Computed values

## VTaGe [P-62m, No. 189]
PET-OMat-S (machine-learned potential) results
formation energy per atom: -0.4 eV per atom

## Heusler AlVMn2
PET-OMat-S (machine-learned potential) results
formation energy per atom: -0.4 eV per atom